Formula	Space group	Case	Method	Result
orthorhombic HfZrTiN3	#44	+1.6% axial strain along [100] at fixed cross-section	r2SCAN meta-GGA	average DOS within approximately ±0.2 eV of the Fermi level 0.391 states/eV per atom; strain-induced change in total energy 4.190 meV per atom; stress along the uniaxial loading direction (positive for tension) 7.388 GPa
orthorhombic PtPdGeSi	#26	-	SCAN	average DOS within approximately ±0.2 eV of the Fermi level 0.236 states/eV per atom
La2Au4AgPb	R-3m	-2% biaxial strain in the (10-10) plane	DFT (PBE)	average DOS within approximately ±0.2 eV of the Fermi level 0.434 states/eV per atom; strain-induced change in total energy 3.079 meV per atom; mean in-plane normal stress in the tension-positive convention -1.031 GPa
TaW	Cmmm	-	PBE+SOC	average DOS within approximately ±0.2 eV of the Fermi level 0.783 states/eV per atom; Fermi-surface average of v_F 5.932 10⁵ m/s